crystal; space group; system; theory; remark; result
monoclinic Pb6Se5Te; C2/m, #12; -; DFT (LDA); doubtful; hole mass (harmonic mean over directions) 0.121 m_e
ZrTeSe4; P2/m; -; r²SCAN+D3(BJ); doubtful; hole mass (harmonic mean over directions) 0.159 m_e
orthorhombic Y2S2Se; Immm, #71; -; DFT-r2SCAN; -; hole mass (harmonic mean over directions) 0.703 m_e
Ba4Au2S4BrCl; P2/m; -; DFT-PBEsol; doubtful: the cells may differ in a second way, such as a distortion that only some of them made, so their differences needn't come from the stated change; hole mass (harmonic mean over directions) 1.040 m_e
rhombohedral AcFBrI; R3m, #160; two-dimensional structure, 3L; rVV10; -; hole mass (harmonic mean over directions) 0.716 m_e
monoclinic Cs2KRbTe6; Cm, #8; -; MGGAC; doubtful; hole mass (harmonic mean over directions) 1.597 m_e
triclinic MgGaAlSe2STe; P1, #1; -; PBEsol+D3(BJ); doubtful; hole mass (harmonic mean over directions) 0.413 m_e
tetragonal Cs2HfBrCl4I; I4mm, #107; -; DFT-r2SCAN; -; "hole mass (harmonic mean over directions) 1.088 m_e; shear modulus (Hill average) 6.32 GPa; Young's modulus (Hill average) 15.99 GPa; elastic constant C11 21.41 GPa; elastic constant C12 5.96 GPa; elastic constant C13 8.25 GPa"